- W2Ru3Pt3 in No. 187: SOGGA calculated energy gap 0.00 eV
- Au2InGaSe2Te2 in C2: r2SCAN (remark: without LO-TO splitting) highest Γ-point phonon frequency 234 cm-1
- CaSb2SnO6 in No. 146: LDA V/N 14.9 Å³ per atom
- Ge6SiC in No. 156, (0001) in-plane biaxial strain of -0.75%: GFN1-xTB (tight binding) (remark: without LO-TO splitting) highest Γ-point phonon frequency 526 cm-1